Calculated properties

formula  space group  case  method  remark  isotropic ¹⁷O HFCC [MHz]  anisotropic part b of the ¹⁷O hyperfine interaction (A∥ = a_iso + 2b) [MHz]
m-HfO₂  -  Ca_Hf–N_O pair, charge -2, spin 1/2, on the O site with 4 Hf at a mean 2.20 Å, about C1 symmetry, nucleus: O with 4 Hf at 2.11 to 2.30 Å, 2.6 Å from the atom with the most spin  r2SCAN on HSE06 geometries  in a test radical the isotropic part was over 25% off the all-electron value  -13.9  -5.17
α-Al2O3  R-3c  Rh on Al's site, charge +1, spin 1/2, about C1 symmetry, nucleus: O with 3 Al at 1.86 to 2.01 Å and 1 Rh at 1.94 Å, 1.94 Å from the atom with the most spin  r2SCAN on HSE06 geometries  in a test radical the isotropic part was over 25% off the all-electron value  -11.8  -13.1